According to RPBE, intermetallic CoPd2Ni(110) surface [Pmm2] (6.4-Å-thick slab) has a theoretical E_g of 0.00 eV.
According to SevenNet-0 (machine-learned potential), Hg2SeTe4Zn3 [Imm2] has a cell volume per atom of 31.1 Å³ per atom.
At the PBEsol level, the (11-20) face of YAlO3 (yttrium orthoaluminate) [R-3c] (10.5-Å-thick slab) shows a surface energy γ of 1.43 J/m².
According to rev-vdW-DF2, W2S3Se [Cm] has a cell volume per atom of 18.6 Å³ per atom.
At the PBEsol level, the zirconium copper palladium silicide Zr3CuPd3Si2 [P-62m] shows a theoretical E_g of 0.00 eV.
According to PBE+D3(BJ), Re3S4Se4W [P-6m2] has a formation energy from the elements of -0.37 eV atom⁻¹.
At the PBEsol level, the hafnium zirconium oxide Hf3ZrO8 [Pmm2] shows a theoretical largest energy gap near the Fermi level of 4.378 eV and a theoretical energy separation between the highest filled and lowest empty states of 4.378 eV.
According to r2SCAN+D3(BJ), Ga3In3Se2Te4 [Cm] has a hole eff. mass (directional harmonic avg.) of 0.410 m_e.